compound  space group  functional  remark  relative energy vs. the P63mc polymorph [meV per atom]
3C-SiC  F-43m  GGA-PBEsol  doubtful: it includes the strain energy of another functional's geometry  1.14